Calculated properties

Calculations on Tl4U3O11 (space group C2/m) with r2SCAN yield a modulus of elasticity in shear of 14 GPa and an E of 37 GPa. With r2SCAN, we obtain for Cs2CN2 (space group C2/m) a mass per unit volume of 4.20 g/cm^3 and a cohesive energy per atom of 4.27 eV per atom. Calculations on VFe (space group Pm-3m) with r2SCAN yield a mass per unit volume of 7.00 g/cm^3, an energy relative to competing phases of 55 meV atom⁻¹, a cohesive energy per atom of 4.72 eV per atom and a Fermi-level density of states of 0.83 per eV per atom. With r2SCAN, we obtain for CaYFe2Ni2Ge2Si2 (space group P-4m2) a largest atomic magnetic moment of 2.32 μ_B, a μ_0M of 0.00 T, a magnitude of the spin polarisation of the Fermi-level density of states of 0.0 % and an energy of the lowest non-ferromagnetic order relative to the ferromagnetic state of -53 meV per magnetic atom.